Computed values

In4AlPAs4 [Imm2], +3% uniaxial strain along [100], other dimensions held
functional: r2SCAN+D4
computed lowest direct bandgap: 0.471 eV